{"compound": "CdHgSSe", "space_group": "No. 31", "system": "neutral mercury antisite on the cadmium site (Hg_Cd), 32-atom cell, μ_i = μ_i(pure element)", "method": "MS1", "remark": "doubtful: it includes the strain energy of another functional's geometry", "formation enthalpy [eV]": 0.87}
{"compound": "TiCoGe2", "space_group": "No. 129", "system": "neutral germanium vacancy (V_Ge) (4-fold site), 32-atom cell, μ_i = μ_i(pure element)", "method": "vdW-DF2", "remark": "doubtful: it includes the strain energy of another functional's geometry", "formation enthalpy [eV]": 0.85}
{"compound": "CaBiO3", "space_group": "No. 15", "system": "neutral bismuth vacancy (V_Bi) (site 1 of 2), 40-atom cell, μ_i = μ_i(pure element)", "method": "HSE06 hybrid DFT", "remark": "doubtful: it includes the strain energy of another functional's geometry", "formation enthalpy [eV]": 5.66}
{"compound": "Y6GeP2Se3", "space_group": "No. 2", "system": "neutral selenium vacancy (V_Se) (site 1 of 2), 36-atom cell, μ_i = μ_i(pure element)", "method": "GGA-PBEsol", "remark": "doubtful: it relaxed to a cell whose proportions differ from the given one's by over 8%", "formation enthalpy [eV]": 4.26}
{"compound": "Zr2Ti2VN5", "space_group": "No. 166", "system": "neutral vanadium vacancy (Vac_V), 40-atom cell, μ_i = μ_i(pure element)", "method": "r2SCAN+D3(BJ)", "remark": "doubtful", "formation enthalpy [eV]": 2.00}
{"compound": "In3Ga5Se5S3", "space_group": "P3m1", "system": "neutral S-on-Se antisite (site 2 of 5), 64-atom cell, from the pure elements", "method": "rVV10", "formation enthalpy [eV]": -0.30}
{"compound": "Ta2NbWC2", "space_group": "No. 156", "system": "neutral tantalum vacancy (V_Ta) (site 1 of 2), 24-atom cell, μ_i = μ_i(pure element)", "method": "rMS-RPBEl", "remark": "doubtful: it includes the strain energy of another functional's geometry", "formation enthalpy [eV]": 5.14}
{"compound": "La6CO5", "space_group": "No. 12", "system": "neutral oxygen vacancy (V_O) (site 3 of 3), 36-atom cell, μ_i = μ_i(pure element)", "method": "GGA-PBEsol", "formation enthalpy [eV]": 6.53}
{"compound": "Pd7Cu3", "space_group": "No. 12", "system": "neutral copper vacancy (V_Cu) (next to 2 Cu and 10 Pd), Pd-rich case, periodic cell with 30 atoms", "method": "PET-OMat-S (machine-learned potential)", "formation enthalpy [eV]": 1.12}
{"compound": "VMo4Ge3", "space_group": "C2/c", "system": "neutral Mo-on-V antisite, 32-atom cell, from the pure elements", "method": "r2SCAN+SOC", "remark": "doubtful: it includes the strain energy of another functional's geometry", "formation enthalpy [eV]": 0.58}
{"compound": "VGa2O4", "space_group": "No. 74", "system": "neutral oxygen vacancy (Vac_O) (next to 2 Ga and 2 V), 28-atom cell, μ_i = μ_i(pure element)", "method": "GGA-PBEsol", "formation enthalpy [eV]": 3.70}
{"compound": "TaSe2", "system": "neutral tantalum antisite on the selenium site (Ta_Se) in a sheet, Se-rich case, periodic cell with 36 atoms", "method": "r2SCAN+D3(BJ)", "remark": "doubtful: it includes the strain energy of another functional's geometry", "formation enthalpy [eV]": 6.29}
{"compound": "ScTi4Rh5", "space_group": "P4/mmm", "system": "neutral Ti-on-Rh antisite (site 2 of 3), 40-atom cell, from the pure elements", "method": "HSE06 hybrid DFT", "remark": "doubtful: it includes the strain energy of another functional's geometry", "formation enthalpy [eV]": 2.11}
{"compound": "SnSiGe2", "space_group": "No. 6", "system": "neutral tin antisite on the germanium site (Sn_Ge) (next to 3 Ge and 1 Sn), 32-atom cell, μ_i = μ_i(pure element)", "method": "optB88-vdW", "remark": "doubtful: it includes the strain energy of another functional's geometry", "formation enthalpy [eV]": 0.22}
{"compound": "Hf2Ti3Rh", "space_group": "R-3m", "system": "neutral Ti vacancy, 24-atom cell, from the pure elements", "method": "GGA-PBEsol", "formation enthalpy [eV]": 2.47}
{"compound": "Sn2Si4C5Ge", "space_group": "P2", "system": "neutral Sn interstitial, 48-atom cell, from the pure elements", "method": "r2SCAN meta-GGA", "formation enthalpy [eV]": 6.08}